Relaxed structures from a DFT study of the reaction O-H* + O-GaMe2* → (O)2GaMe* + CH4 (later ligand exchange; following O-H* + GaMe3 → O-GaMe2* + CH4; the grafted Ga is bonded to one O and one OH of the surface) on hydroxylated α-Al2O3(0001), with 15.3 bridging OH per nm²

They can include metastable forms and reference structures, such as a clean host or a free molecule. Learned potentials proposed many of the starting structures, and made any amorphous part.

A slab (Al49CGaH22O84), relaxed in r2SCAN+rVV10 with the first 35 atoms held:
157
Lattice="12.5758 0 0 -6.2879 10.891 0 0 0 27.5" pbc="T T F"
Al 0.001 0 6
Al 8.085 1.556 6
Al 3.594 3.112 6
Al -0.897 4.668 6
Al 7.187 6.224 6
Al 2.696 7.78 6
Al -1.796 9.335 6
O 11.002 0.59 6.137
O 1.299 1.069 6.137
O 3.871 1.453 6.137
O 6.511 2.146 6.137
O 9.383 2.625 6.137
O -0.621 3.009 6.137
O 2.019 3.702 6.137
O 4.892 4.181 6.137
O 7.464 4.565 6.137
O -2.472 5.258 6.137
O 0.401 5.737 6.137
O 2.972 6.121 6.137
O 5.612 6.814 6.137
O -4.091 7.293 6.137
O -1.519 7.677 6.137
O 1.121 8.369 6.137
O 3.994 8.848 6.137
O 6.565 9.233 6.137
O -3.37 9.925 6.137
O -0.498 10.404 6.137
O 2.074 10.788 6.137
Al 5.39 1.038 7.002
Al 0.899 2.594 7.002
Al 8.984 4.149 7.002
Al 4.492 5.705 7.002
Al 0.001 7.261 7.002
Al -4.49 8.817 7.002
Al 3.594 10.373 7.002
Al 2.694 0.521 7.28
Al 10.781 2.076 7.28
Al 6.288 3.633 7.281
Al 1.797 5.187 7.283
Al -2.695 6.74 7.281
Al 5.39 8.297 7.281
Al 0.9 9.854 7.279
O 4.278 0.065 8.283
O 6.789 0.558 8.281
O 9.6 0.934 8.274
O -0.216 1.621 8.279
O 2.298 2.114 8.277
O 5.105 2.487 8.28
O 7.867 3.178 8.279
O 10.381 3.672 8.278
O 0.613 4.043 8.277
O 3.376 4.734 8.278
O 5.89 5.227 8.276
O 8.698 5.6 8.278
O -1.118 6.292 8.284
O 1.396 6.785 8.28
O 4.207 7.157 8.278
O 6.972 7.844 8.282
O -3.091 8.335 8.281
O -0.287 8.714 8.278
O 2.479 9.4 8.28
O 4.994 9.894 8.278
O -4.773 10.267 8.278
Al 8.092 1.559 9.143
Al -1.796 9.331 9.137
Al 0.006 0.001 9.15
Al 3.589 3.114 9.151
Al -0.897 4.665 9.159
Al 7.186 6.22 9.155
Al 2.697 7.776 9.158
Al 5.386 1.044 9.609
Al 0.895 2.602 9.616
Al 8.979 4.155 9.612
Al 4.485 5.706 9.614
Al -0.005 7.25 9.613
Al -4.499 8.809 9.613
Al 3.604 10.367 9.603
O 8.374 0.132 10.447
O 11.186 0.477 10.464
O 1.109 0.966 10.464
O 3.868 1.672 10.464
O 6.694 2.03 10.471
O 9.194 2.522 10.463
O -0.627 3.228 10.467
O 2.202 3.591 10.467
O 4.707 4.073 10.46
O 7.458 4.787 10.462
O -2.294 5.144 10.47
O 0.203 5.619 10.458
O 2.965 6.343 10.459
O 5.797 6.702 10.465
O 8.304 7.184 10.474
O -1.513 7.91 10.488
O 1.285 8.273 10.461
O 3.799 8.741 10.466
O 6.562 9.455 10.465
O -3.19 9.822 10.457
O -0.677 10.3 10.482
Al 0.942 9.875 11.323
Al 2.685 0.527 11.384
Al 10.78 2.07 11.383
Al 6.285 3.633 11.386
Al 1.788 5.201 11.424
Al -2.684 6.723 11.42
Al 5.382 8.295 11.392
Al 12.548 0.016 11.722
Al 8.063 1.589 11.715
Al 3.57 3.138 11.716
Al -0.935 4.691 11.737
Al 7.157 6.247 11.727
Al 2.666 7.758 11.744
Al -1.85 9.361 11.687
O 6.963 0.417 12.617
H 4.798 0.634 12.631
O 9.595 1.091 12.564
O -0.427 1.535 12.628
O 2.448 1.996 12.606
H 0.32 2.158 12.645
O 5.112 2.641 12.564
O 7.657 3.096 12.63
O 10.52 3.535 12.61
H 8.41 3.712 12.65
O 0.61 4.203 12.579
O 3.159 4.631 12.626
O 6.035 5.107 12.61
O 8.688 5.761 12.572
O -1.339 6.194 12.631
O 1.554 6.656 12.589
O 4.226 7.316 12.552
O 6.759 7.771 12.628
O -2.963 8.239 12.592
H 7.512 8.386 12.639
O 2.258 9.31 12.608
O 5.128 9.781 12.605
H 3.029 9.903 12.643
O -4.771 10.439 12.57
O -2.21 10.871 12.626
H 3.87 5.286 12.698
O -0.312 8.926 12.688
H 7.47 0.13 13.383
H 2.839 1.727 13.441
H -1.65 3.256 13.434
H 6.434 4.825 13.437
Ga 0.023 7.111 13.422
H 5.5 9.486 13.439
H -0.264 9.559 13.414
H 9.769 1.367 13.463
H 5.268 2.922 13.466
H 0.914 4.39 13.468
H 8.9 5.942 13.486
H 4.366 7.478 13.483
H -2.708 8.025 13.49
H -4.626 10.725 13.471
C -0.032 7.351 15.359
H -0.995 7.745 15.693
H 0.75 8.042 15.68
H 0.131 6.404 15.875

A slab (Al49CGaH22O84), relaxed in r2SCAN+rVV10 with the first 35 atoms held:
157
Lattice="12.5758 0 0 -6.2879 10.891 0 0 0 27.5" pbc="T T F"
Al 0.001 0 6
Al 8.085 1.556 6
Al 3.594 3.112 6
Al -0.897 4.668 6
Al 7.187 6.224 6
Al 2.696 7.78 6
Al -1.796 9.335 6
O 11.002 0.59 6.137
O 1.299 1.069 6.137
O 3.871 1.453 6.137
O 6.511 2.146 6.137
O 9.383 2.625 6.137
O -0.621 3.009 6.137
O 2.019 3.702 6.137
O 4.892 4.181 6.137
O 7.464 4.565 6.137
O -2.472 5.258 6.137
O 0.401 5.737 6.137
O 2.972 6.121 6.137
O 5.612 6.814 6.137
O -4.091 7.293 6.137
O -1.519 7.677 6.137
O 1.121 8.369 6.137
O 3.994 8.848 6.137
O 6.565 9.233 6.137
O -3.37 9.925 6.137
O -0.498 10.404 6.137
O 2.074 10.788 6.137
Al 5.39 1.038 7.002
Al 0.899 2.594 7.002
Al 8.984 4.149 7.002
Al 4.492 5.705 7.002
Al 0.001 7.261 7.002
Al -4.49 8.817 7.002
Al 3.594 10.373 7.002
Al 2.696 0.52 7.282
Al 10.781 2.075 7.283
Al 6.288 3.631 7.281
Al 1.797 5.185 7.281
Al -2.694 6.743 7.28
Al 5.392 8.299 7.281
Al 0.896 9.855 7.279
O 4.273 0.066 8.279
O 6.79 0.557 8.279
O 9.598 0.931 8.285
O -0.217 1.623 8.284
O 2.296 2.118 8.279
O 5.105 2.49 8.278
O 7.87 3.175 8.282
O 10.383 3.668 8.28
O 0.614 4.046 8.281
O 3.378 4.734 8.279
O 5.891 5.226 8.276
O 8.699 5.598 8.278
O -1.114 6.288 8.279
O 1.398 6.782 8.275
O 4.208 7.157 8.279
O 6.97 7.845 8.279
O -3.093 8.337 8.277
O -0.285 8.712 8.278
O 2.483 9.403 8.275
O 4.994 9.895 8.282
O -4.773 10.268 8.279
Al 7.189 6.221 9.148
Al 2.693 7.782 9.129
Al 0.007 0.003 9.154
Al 8.084 1.552 9.153
Al 3.59 3.114 9.155
Al -0.896 4.669 9.152
Al -1.801 9.333 9.16
Al 5.38 1.045 9.607
Al 0.902 2.6 9.621
Al 8.979 4.142 9.611
Al 4.492 5.699 9.611
Al 0.003 7.264 9.61
Al -4.488 8.819 9.612
Al 3.597 10.372 9.614
O 1.326 8.279 10.443
O -0.697 10.299 10.45
O 8.366 0.106 10.477
O 11.187 0.474 10.477
O 1.113 0.962 10.467
O 3.866 1.68 10.461
O 6.7 2.031 10.462
O 9.201 2.512 10.473
O -0.619 3.231 10.476
O 2.194 3.602 10.479
O 4.708 4.075 10.463
O 7.463 4.781 10.465
O -2.293 5.137 10.465
O 0.208 5.639 10.474
O 2.967 6.332 10.455
O 5.803 6.698 10.461
O 8.297 7.184 10.461
O -1.52 7.889 10.46
O 3.817 8.741 10.473
O 6.569 9.457 10.465
O -3.181 9.802 10.472
Al 0.861 9.86 11.346
Al 2.704 0.508 11.387
Al 10.785 2.065 11.396
Al 6.286 3.62 11.388
Al -2.706 6.737 11.373
Al 5.417 8.3 11.387
Al 1.782 5.215 11.457
Al 12.559 0.02 11.73
Al 8.076 1.571 11.728
Al 3.559 3.14 11.72
Al -0.926 4.672 11.719
Al 7.164 6.233 11.719
Al 2.733 7.736 11.665
Al -1.782 9.34 11.756
H -0.588 6.808 12.444
O 4.263 7.309 12.531
O 6.931 0.442 12.552
H 4.813 0.611 12.637
O 9.607 1.081 12.588
O -0.416 1.541 12.635
O 2.436 1.997 12.6
O 5.103 2.657 12.571
O 7.663 3.088 12.633
O -2.044 3.546 12.622
O 0.606 4.259 12.614
O 3.163 4.649 12.626
O 6.048 5.103 12.618
O 8.707 5.762 12.568
O -1.329 6.209 12.613
O 1.581 6.738 12.64
O 6.785 7.763 12.625
O -2.932 8.215 12.614
H 7.547 8.368 12.645
O -0.243 8.926 12.597
O 5.145 9.773 12.623
O -4.766 10.428 12.57
O -2.22 10.878 12.617
H 0.344 2.146 12.667
H 8.412 3.708 12.657
H 3.893 5.284 12.682
O 2.274 9.242 12.691
H 3.008 9.869 12.845
H 2.815 1.731 13.441
H -1.622 3.267 13.438
H 6.465 4.81 13.432
H -2.538 7.935 13.444
H 5.561 9.467 13.432
H 7.041 0.202 13.47
H 9.755 1.395 13.48
H 5.242 2.962 13.468
H 0.782 4.648 13.473
H 8.859 6.05 13.468
H 4.424 7.433 13.464
H -4.586 10.682 13.475
Ga 0.926 8.08 13.698
C 0.911 8.07 15.631
H 0.337 7.215 15.99
H 1.927 7.98 16.016
H 0.462 8.978 16.03
